Calculated properties

We ran HSE06 on the germanium-niobium pair (GeZr–NbZr) in monoclinic ZrO2 in P21/c (charge-state-specific ground-state geometry) (remark: its two charges lie on unlike sites or axes; not checked against measurements) and found that its transition level ε(-1/-2) measured from the VBM is 4.20 eV, its pressure coefficient of the (-1/-2) charge transition level with respect to the valence band edge is 17 meV/GPa and its shift per unit pressure of the (-1/-2) trap depth measured from the conduction band edge, EC − ET is -21 meV/GPa.

When self-trapped holes (a peroxide at charge +2) in amorphous InGaZnO4 of low density (5.53 g/cm³) (avg. of sites at the VB top) is calculated with r2SCAN (remark: a learned potential made the glass; not checked against measurements, and a related check on crystals missed), the transition level ε(+2/0) measured from the VBM is -0.17 eV.

We ran DD-r2SCAN on the scandium-vacancy pair (ScSi–VSi) in 4H-SiC in P63mc (Si(k) and Si(k) sites, total magnetization 1 μ_B (q = 0) and 2 μ_B (q = -1)) (remark: the same atoms are lower as another defect; the spin is unsure; may be a broken-symmetry spin state) and found that its transition level ε(0/-1) measured from the VBM is 1.32 eV and its transition level ε(0/-1) measured down from the CBM is 2.18 eV.

When a vacancy of Sn beside an adatom of H in free-standing monolayer 1T-SnS2 is calculated with HSE06 (remark: the defect holds the carrier little better than the perfect sheet does; the same atoms are lower as another defect; such values missed their lab check), the transition level ε(+2/+1) measured from the VBM is -0.41 eV, the transition level ε(+2/+1) measured down from the CBM is 2.93 eV and the CTL (+2/+1) w.r.t. vacuum is -7.85 eV.

When a vacancy of Ge next to interstitial H in diamond-cubic Ge in Fd-3m (in its lowest form at each charge) is calculated with r2SCAN (remark: the spin is unsure), the transition level ε(0/-1) measured from the VBM is 0.05 eV, the pressure coefficient of the (0/-1) charge transition level with respect to the valence band edge is 0 meV/GPa and the shift per unit pressure of the (0/-1) trap depth measured from the conduction band edge, EC − ET is 47 meV/GPa.

When S on O's site in HfO2 in Pca21 (on the 4a site with 3 Hf + 1 O neighbours at a mean 2.21 Å) is calculated with r2SCAN with HSE06 band edges (remark: an unsure finite-size correction; the host's gap may be too narrow), the transition level ε(+6/+2) measured from the VBM is 1.30 eV and the transition level ε(+6/+2) measured down from the CBM is 4.78 eV.

When the beryllium-tin pair (BeC–SnC) in cubic diamond (C) (charge-state-specific ground-state geometry) is calculated with DD-r2SCAN, the transition level ε(0/-1) measured from the VBM is 5.13 eV, the pressure coefficient of the (0/-1) charge transition level with respect to the valence band edge is 14 meV/GPa and the shift per unit pressure of the (0/-1) trap depth measured from the conduction band edge, EC − ET is -8 meV/GPa.

When Ce on Mg's site in MgZnO2 in Pmc21 (an ordered alloy) is calculated with HSE06 (remark: less sure for a partly filled d or f shell; the host's gap may be too narrow; not checked against measurements), the transition level ε(+2/+1) measured from the VBM is 1.83 eV and the transition level ε(+2/+1) measured down from the CBM is 2.04 eV.

When substitutional gold on the titanium site (AuTi) in ordered PbZr0.5Ti0.5O3 in R3m is calculated with G0W0@r2SCAN + r2SCAN relaxation energies (remark: spin-orbit coupling matters here, and is left out; less sure for a partly filled d or f shell; the host's gap is unsure; not converged with the cell's size; not checked against measurements), the transition level ε(-1/-3) measured from the VBM is 1.58 eV.

When chlorine at an interstitial site (Cl_i) in ordered Sc0.125Al0.875N in Cm (ordered alloy) is calculated with HSE06 (remark: a lower state may be missing; not converged with the cell's size; the host's gap may be too narrow; this method missed its lab check), the transition level ε(+1/-1) measured from the VBM is 3.10 eV and the transition level ε(+1/-1) measured down from the CBM is 2.25 eV.

When Bi on Ba's site in tetragonal BaTiO3 in P4mm is calculated with DD-RSH-CAM + a hydrogenic model with r2SCAN's band mass (remark: the perfect host is probably unstable at 0 K; spin-orbit coupling matters here, and is left out), the transition level ε(+1/0) measured from the VBM is 4.31 eV and the transition level ε(+1/0) measured down from the CBM is 0.00 eV.

We ran r2SCAN on platinum at an interstitial site (Pt_i) in diamond cubic Si (total magnetization (μB): 1 for q = +1, 0 for q = 0) (remark: one charge would lose its carrier to a band; depends on the cell's size; this method missed its lab check) and found that its transition level ε(+1/0) measured from the VBM is -0.07 eV and its transition level ε(+1/0) measured down from the CBM is 0.85 eV.

When Pd on B's site in zinc-blende BP in F-43m is calculated with r2SCAN with HSE06 band edges (remark: less sure for a partly filled d or f shell), the transition level ε(+1/0) measured from the VBM is 0.85 eV, the transition level ε(+1/0) measured down from the CBM is 1.11 eV, the transition level ε(0/-1) measured from the VBM is 1.55 eV and the transition level ε(0/-1) measured down from the CBM is 0.41 eV.

We ran r2SCAN on Ti on Al's site next to Zr on Al's site in wurtzite AlN in P63mc (in its lowest form at each charge) (remark: the spin is unsure; not checked against measurements) and found that its transition level ε(0/-1) measured from the VBM is 4.13 eV, its pressure coefficient of the (0/-1) charge transition level with respect to the valence band edge is 8 meV/GPa and its shift per unit pressure of the (0/-1) trap depth measured from the conduction band edge, EC − ET is 34 meV/GPa.

When the W adatom on freestanding 1L-WSe2 (2H, biaxial strain ε = +4%) is calculated with r2SCAN+rVV10+SOC (remark: the adatom has sunk in, nearly as a split interstitial; the same atoms are lower as another defect; such values missed their lab check), the transition level ε(+1/0) measured from the VBM is -0.12 eV, the transition level ε(+1/0) measured down from the CBM is 1.08 eV and the CTL (+1/0) w.r.t. vacuum is -5.38 eV.

When the copper-sulfur pair (CuGa–SAs) in zinc blende GaAs in F-43m (charge-state-specific ground-state geometry) is calculated with DD-r2SCAN, the transition level ε(0/-1) measured from the VBM is 0.30 eV, the pressure coefficient of the (0/-1) charge transition level with respect to the valence band edge is -4 meV/GPa and the shift per unit pressure of the (0/-1) trap depth measured from the conduction band edge, EC − ET is 118 meV/GPa.

When substitutional iron on the boron site (FeB) in zinc blende BAs (total magnetization (μB): 5 for q = 0, 4 for q = -1) is calculated with HSE06 (remark: the spin is unsure), the transition level ε(0/-1) measured from the VBM is 0.55 eV and the transition level ε(0/-1) measured down from the CBM is 1.28 eV.

We ran r2SCAN on N_O in amorphous In-Ga-Zn-O (In:Ga:Zn = 2:2:1) (on a threefold-coordinated O site with Ga (1.86, 1.92 Å) and In (2.17 Å) neighbors in the pristine host) (remark: a learned potential made the glass; not checked against measurements, and a related check on crystals missed; one site in one model) and found that its transition level ε(+1/-1) measured from the VBM is 0.68 eV.

When gold at an interstitial site (Au_i) in B-Nb2O5 is calculated with r2SCAN with HSE06 band edges (remark: a lower state may be missing; spin-orbit coupling matters here, and is left out; less sure for a partly filled d or f shell; the host's gap is unsure), the transition level ε(+3/+1) measured from the VBM is 1.85 eV and the transition level ε(+3/+1) measured down from the CBM is 2.21 eV.

We ran DD-RSH-CAM on boron at an interstitial site (B_i) in cristobalite-like GeSe2 in I-42d (remark: a lower state may be missing; this method missed its lab check) and found that its transition level ε(-1/-3) measured from the VBM is 2.32 eV and its transition level ε(-1/-3) measured down from the CBM is 0.53 eV.

When Tc at the Zn position in wurtzite OZn in P63mc (total magnetization (μB): 2 for q = +3, 1 for q = +2) is calculated with HISS (remark: the spin is unsure; this method missed its lab check), the transition level ε(+3/+2) measured from the VBM is 1.55 eV and the transition level ε(+3/+2) measured down from the CBM is 1.91 eV.

When substitutional calcium on the hafnium site (CaHf) in ordered Hf0.5Zr0.5O2 in P-1 (ordered alloy) is calculated with HSE06 (remark: the host's gap may be too narrow), the transition level ε(0/-2) measured from the VBM is 1.25 eV and the transition level ε(0/-2) measured down from the CBM is 4.19 eV.

We ran PBEsol on r2SCAN geometries on Ta dissolved interstitially in low-k organosilicate glass (SiCOH) with two CH3 groups for every three Si (mean over the most stable site of each cell) (remark: not checked against measurements; the glass is a bond-switching model) and found that its transition level ε(+2/+1) measured from the VBM is 1.19 eV and its transition level ε(+1/0) measured from the VBM is 3.25 eV.

We ran DD-RSH-CAM on substitutional rhodium on the tantalum site (RhTa) in ferroelectric LiTaO3 (remark: less sure for a partly filled d or f shell; a charge may not be stable; the carriers may be the host's own) and found that its transition level ε(+3/+2) measured from the VBM is 1.78 eV, its transition level ε(+3/+2) measured down from the CBM is 4.76 eV, its transition level ε(+2/+1) measured from the VBM is 1.80 eV and its transition level ε(+2/+1) measured down from the CBM is 4.74 eV.

When aluminum at an interstitial site (Al_i) in ordered Mg0.25Zn0.75Se in P-43m (ordered alloy) is calculated with DD-RSH-CAM (remark: a lower state may be missing; the guest may have taken a host atom's site; this method missed its lab check), the transition level ε(+3/+1) measured from the VBM is 1.98 eV, the transition level ε(+3/+1) measured down from the CBM is 1.40 eV, the transition level ε(+1/-1) measured from the VBM is 3.20 eV and the transition level ε(+1/-1) measured down from the CBM is 0.17 eV.

We ran r2SCAN on the phosphorus-phosphorus pair (PSi–PSi) in alpha-quartz SiO2 (total magnetization (μB): 0 for q = +2, 1 for q = +1) (remark: one charge is never the lowest (negative U); the pair isn't bound at some charges; this method missed its lab check) and found that its transition level ε(+2/+1) measured from the VBM is 3.74 eV and its transition level ε(+2/+1) measured down from the CBM is 2.87 eV.

When Bi on Se's site in Zn4SeS3 in P-43m (an ordered alloy) is calculated with r2SCAN with HSE06 band edges (remark: spin-orbit coupling matters here, and is left out; the host's gap may be too narrow; this method missed its lab check), the transition level ε(+2/+1) measured from the VBM is 0.42 eV, the transition level ε(+2/+1) measured down from the CBM is 2.61 eV, the transition level ε(+1/0) measured from the VBM is 1.05 eV, the transition level ε(+1/0) measured down from the CBM is 1.98 eV, the transition level ε(0/-1) measured from the VBM is 1.58 eV and the transition level ε(0/-1) measured down from the CBM is 1.45 eV.

We ran HSE06 on substitutional phosphorus on the magnesium site (PMg) in ordered Mg0.5Zn0.5Se in P-4m2 (ordered alloy) (remark: a charge may not be stable; the host's gap may be too narrow) and found that its transition level ε(+3/+2) measured from the VBM is 0.58 eV, its transition level ε(+3/+2) measured down from the CBM is 2.36 eV, its transition level ε(+2/+1) measured from the VBM is 0.75 eV and its transition level ε(+2/+1) measured down from the CBM is 2.19 eV.

We ran DD-r2SCAN on the lanthanum-oxygen pair (La_Al–O_i) in sapphire (Al2O3) (charge-state-specific ground-state geometry) (remark: not checked against measurements) and found that its transition level ε(0/-2) measured from the VBM is 5.38 eV, its pressure coefficient of the (0/-2) charge transition level with respect to the valence band edge is 7 meV/GPa and its shift per unit pressure of the (0/-2) trap depth measured from the conduction band edge, EC − ET is 43 meV/GPa.

We ran HSE06 on r2SCAN geometries on an Mo atom inserted into amorphous TiSi2O6 (mean over the most stable site of each cell) (remark: not checked against measurements; a learned potential made the glass) and found that its transition level ε(+3/+2) measured from the VBM is 2.56 eV and its transition level ε(+2/+1) measured from the VBM is 3.28 eV.

We ran DD-r2SCAN on Co on Ti's site in anatase TiO2 in I41/amd (net spin 3 μB at charge 0 and 4 μB at charge -1, in a metastable form at charge 0) (remark: the same atoms are lower as another defect; the host itself traps this carrier about as well) and found that its transition level ε(0/-1) measured from the VBM is 1.04 eV and its transition level ε(0/-1) measured down from the CBM is 2.93 eV.

When Ca on Ga's site next to Si on Ga's site in β-Ga2O3 in C2/m (in its lowest form at each charge) is calculated with DD-r2SCAN (remark: not checked against measurements), the transition level ε(+1/0) measured from the VBM is 1.26 eV, the pressure coefficient of the (+1/0) charge transition level with respect to the valence band edge is -7 meV/GPa and the shift per unit pressure of the (+1/0) trap depth measured from the conduction band edge, EC − ET is 52 meV/GPa.